Simulation summary

| Crystal | Space group | System | Functional | Remark | Result |
|---|---|---|---|---|---|
| amorphous In-Ga-Zn oxide (In:Ga:Zn = 3:1:1) | - | O atom (bonded to 2 In and 1 Ga at 1.83 to 2.25 Å), defect-free, quenched sample 5 | r2SCAN | such values missed their lab check; a learned potential made the glass | C_Q (e²qQ/h) of ¹⁷O -5.44 MHz; electric-field-gradient (EFG) asymmetry η 0.24 |
| Si2Cl6* dissociation to SiCl2SiCl3* and Cl* on NiSi(010) with mixed Ni/Si termination (indexed with b < a < c) | - | - | r²SCAN+rVV10//rev-vdW-DF2 | the same calculation in rev-vdW-DF2 missed its lab check; DFT didn't follow the whole path | energy barrier for the surface reaction from the adsorbed initial state 0.25 eV; transition-state energy referenced to the vapor-phase reactant -0.39 eV |
| bare (110)-oriented tungsten surface | - | C atom (in C2H6Al; bonded to 3 H and Al) of the adsorbed product of the step AlHMe2 → AlMe2* + H*, coverage 0.88 per nm² | PBEsol ΔSCF on r²SCAN+rVV10 geometries | not checked against measurements; the product may have lower forms | core-level C 1s binding-energy shift (relative to C bonded to 3 H and Al in gaseous AlHMe2, after adding the adsorbate-free surface's work function) -1.54 eV |
| TaN | P-6m2 | cleavage through a sheet of C on N sites in the (10-10) plane, WC-type structure, 2.95 C per nm² or 1 per 4 primitive cells of the plane, neutral cell, cut between atomic planes 1.70 Å apart, with N outermost on one side and Ta on the other | r2SCAN | r2SCAN probably overstates the clean faces' magnetism; the guest affects this cut only indirectly | max. atomic magnetic moment (rigid opening displacement δ = 1.4 Å) 0.64 μ_B; max. atomic magnetic moment (rigid opening displacement δ = 2.2 Å) 0.73 μ_B; largest magnetic moment on any atom after complete rigid separation 0.24 μ_B |